DFT results

reaction 3 Mo(CO)6(g) + 1/3 Si3H8(g) → Mo3Si(s) + 18 CO(g) + 4/3 H2(g); rev-vdW-DF2 (remark: this method missed its lab check, putting depositions too far uphill); electronic reaction energy 13.74 eV; reaction free energy with each gas at 1 bar (200 °C) 2.00 eV; reaction free energy with each gas at 1 bar (300 °C) -0.23 eV; reaction free energy with each gas at 1 bar (400 °C) -2.42 eV
BN (space group F-43m, No. 216), As(i), q = +3, without phonon-carrier scattering; PBEsol (partly with r²SCAN force constants) + T-matrix and Boltzmann transport (remark: the same calculation in r2SCAN missed its lab check on dopants that give free carriers; the defect's scattering is probably a little low; rough, as it's largely extrapolated to long waves); lattice thermal conductivity at 300 K (1e21 defects/cm³) 65.9 W/(m K)
an O vacancy in amorphous In-Zn oxide (In:Zn = 5:1), 174-atom sample no. 2; DD-PBE0 (remark: a learned potential made the glass; not checked against measurements); transition level below conduction band (+2/0, between each charge's most stable site) -0.13 eV
Ru (space group Fm-3m, No. 225), O interstitial at the (111) coherent twin boundary; r2SCAN; Bader charge of O (on the lowest site in the fault) -0.99 e; distance from O to its nearest atom (on the lowest site in the fault) 1.914 Å; Bader charge of O (far from the fault) -1.04 e; distance from O to its nearest atom (far from the fault) 2.053 Å; relaxation volume (far from the fault) 8.6 Å³
bare W(110), tetraisopropoxohafnium adsorbed on a full inhibitor layer of acetylacetone (enol) (bound by Hacac → C5H7O2* + ½ H2; 2.7 per nm²), 1.48 nm² cell; transition-state theory on rev-vdW-DF2//r²SCAN+rVV10 (remark: not checked against measurements; with estimated vibrations); log10 of the rate constant of molecular desorption in s⁻¹ (150 °C) 12.2
Hf-doped wurtzite ZnO with Hf on 2.08% of cation sites and charge-compensating vacancies on 2.08% of cation sites, zero stress, one Zn46HfO48 special quasirandom structure (SQS); LDA (remark: not checked against measurements); static permittivity perpendicular to c (at fixed strain) 9.49; static permittivity along c (at fixed strain) 10.72
amorphous 1:1:4 indium-gallium-zinc oxide, O atom (neighbours Zn at 1.97 Å (which has 3 O), Ga at 1.97 Å (5 O), Zn at 2.03 Å (4 O), In at 2.19 Å (6 O); 2.66 Å from the defect) at an O vacancy holding one H (charge -1; as H on metal; the missing O was bonded to 1 Ga and 2 Zn; nearest metals Zn at 1.6 Å, Zn at 1.7 Å, Zn at 2.1 Å, Zn at 2.2 Å and Zn at 3.3 Å); LAK on r²SCAN geometries (remark: such values missed their lab check; a learned potential made the glass; it may ionize in a larger cell; metals trap two of the electrons, and in HSE06 such forms are almost never as stable as charge +1; includes a lasting rearrangement of the glass); quadrupole coupling C_Q of ¹⁷O -2.39 MHz; field-gradient asymmetry η 0.43
Mo adatom (single) on Mo(110), top layer Mo_3Bi in composition; r²SCAN+rVV10 (remark: not checked against measurements; the adatom is metastable, as it's lower once it enters or rearranges the surface; it may sink or react before it hops; the adatom is partly embedded, or the surface buckles under it; the added element's arrangement is assumed); hopping diffusion barrier in the easiest direction 1.092 eV; hopping diffusion barrier in the second easiest direction 1.307 eV; barrier for exchange with a surface atom 0.334 eV
alpha-Al2O3 (space group R-3c), Pb on Al's site, charge +1; PBEsol; distance from Pb to O (the 3 nearest O) 2.03 Å; stretching force constant between Pb and O (the 3 nearest O) 15.6 eV/Å²; distance from Pb to O (the 4th to 6th nearest O) 2.20 Å; stretching force constant between Pb and O (the 4th to 6th nearest O) 6.2 eV/Å²
hcp Co (space group P63/mmc, No. 194), Fe(Co); PBEsol; local moment on the solute 2.4 μB; change in the total moment from the defect 0.7 μB
Si (space group Fd-3m, No. 227), N_Si at the extrinsic Frank partial, Burgers vector 1/3⟨111⟩, line along ⟨110⟩, fault plane (111), core structure: 5/7 ring, with every atom fourfold, one defect per 15.4 Å of line; dielectric-dependent r²SCAN hybrid on r²SCAN geometries (remark: the same calculation in r2SCAN missed its lab check); binding energy to the dislocation (positive if they attract, charge 0) 2.49 eV
B19 WIr (space group Pmma, No. 51), relaxed using the r2SCAN functional, b the shortest axis and c the longest; r²SCAN + SOC; mean Fermi velocity 6.19 ×10⁵ m/s
gaseous FeI2(CO), name: carbonyldiiodoiron; r²SCAN-D4//ωB97X-D3(BJ) (remark: not checked against measurements); vertical ionization energy 8.49 eV; adiabatic ionization energy (the cation is rearranged) 8.81 eV; adiabatic electron affinity 3.10 eV
charge-compensated Dy-doped HfO2, space group Pbcn (No. 60), 6.25% cation-site doping, 1.56% of O sites vacant, zero stress, one Hf30Dy2O63 special quasirandom structure (SQS); r²SCAN+rVV10; mean Bader charge of Dy 2.21 e; mean Bader charge of Hf 2.73 e; mean Bader charge of O -1.37 e
electron-capture-induced dissociation of vapor-phase C(OH) into OH and C⁻; r²SCAN-D4//ωB97X-D3(BJ) (remark: not checked against measurements); thermochemical threshold energy at 0 K 4.07 eV
amorphous 4:1:1 indium-gallium-zinc oxide, In atom (with a share of the trapped electrons; neighbours O at 2.09, 2.18, 2.19 and 2.43 Å; nearest metal Zn at 2.64 Å; 1.78 Å from the defect) at an O vacancy holding one H (charge -1; as H on metal; the missing O was bonded to 2 In, 1 Ga and 1 Zn; nearest metals Zn at 1.8 Å, In at 1.8 Å, Zn at 2.5 Å, In at 2.7 Å and In at 3.5 Å); LAK ΔSCF on r²SCAN geometries (remark: not checked against measurements; a learned potential made the glass; it may ionize in a larger cell; metals trap two of the electrons, and in HSE06 such forms are almost never as stable as charge +1; without the cell's charged background, about 0.2 eV higher per unit of positive charge); core-level In 3d binding-energy shift (relative to its element's mean in the defect-free film) -0.53 eV
elementary step Rh(C2H5)Cl2* + H* → RhCl2* + C2H6* on Al/Rh-terminated RhAl(110); rev-vdW-DF2; Rh-C distance in the transition state (breaking bond) 2.21 Å; C-H distance in the transition state (forming bond) 1.60 Å; magnitude of the transition state's imaginary frequency (rigid slab) 850 cm-1; net Bader charge on the adsorbate in the transition state -1.31 e; zero-point correction to the forward barrier -0.02 eV
α-cristobalite SiO2(101) with 4.9 single silanols per nm², band of the O-H stretch of hydrogen-bonded OH bonded to Si (2 modes per cell) at the reacting site before the step Hf-O-H* + SiCl4 → Hf-O-SiCl3* + HCl (earlier: HfCl4 binds at O-H and loses Cl as HCl, then H2O replaces the grafted group's Cl with OH, releasing HCl (three times)), 1.6 nm² cell; r²SCAN+rVV10 (remark: such values missed their lab check in r2SCAN+rVV10); harmonic wavenumber of the band's lowest mode 3331 cm-1; harmonic wavenumber of the band's highest mode 3359 cm-1; harmonic wavenumber (as seen by a field normal to the surface) 3355 cm-1; harmonic wavenumber (as seen by a field parallel to the surface) 3336 cm-1
the gas-phase dissociative ionization e⁻ + MoCp2F → MoCp2 + F⁺ + 2 e⁻; B2GP-PLYP-D3(BJ)//ωB97X-D3(BJ) (remark: not checked against measurements); thermochemical threshold energy at 0 K 21.89 eV
gas-phase reaction Al(C2H5)2I → Al(C2H5) + CH3CH2I; ωB97M-V//PBE0-D3(BJ) (remark: not checked against measurements); reaction enthalpy at 298 K 297.3 kJ/mol
gas-phase reaction InMe3(NHMe2) → InMe3 + HNMe2; a collision-limit estimate on PBE0-D3(BJ) (remark: not checked against measurements); log10 of an upper bound on the high-pressure rate constant in s⁻¹ (200 °C) 10.2; log10 of an upper bound on the high-pressure rate constant in s⁻¹ (300 °C) 11.6; log10 of an upper bound on the high-pressure rate constant in s⁻¹ (400 °C) 12.5
SiI2OCH3(a) → SiIOCH3(a) + I(a) on the Si-terminated (10-12) face of NbSi2; optB88-vdW//rev-vdW-DF2 (remark: the same calculation in rev-vdW-DF2 missed its lab check); activation barrier from the adsorbed reactant 0.13 eV
MgO (space group Fm-3m), Al on Mg's site next to interstitial H, charge 0, atom: Al with 6 O at 1.79 to 2.02 Å, part of the defect; r2SCAN; Bader charge of Al (ground state) 2.50 e
α-In2Se3 bilayer with outward-facing fourfold-coordinated sides along the AbBcA BaCcB → AbBcA CbAaC sliding path, biaxial strain of +4%, stacking sequence read from the bottom up, capital letters denote anions; optB86b-vdW (remark: not checked against measurements; rough, as the gap is nearly or fully closed; sensitive to the choice of valence shells); energy of a shear domain wall (Frenkel-Kontorova model) 0.691 eV/nm; energy of a tensile domain wall (Frenkel-Kontorova model) 1.239 eV/nm; width of a tensile domain wall (Frenkel-Kontorova model) 4.70 nm